DFT results

Q: What does DFT (r2SCAN) give for V6IrSi (P-4m2)?
A: The enthalpy of formation is -0.53 eV per atom.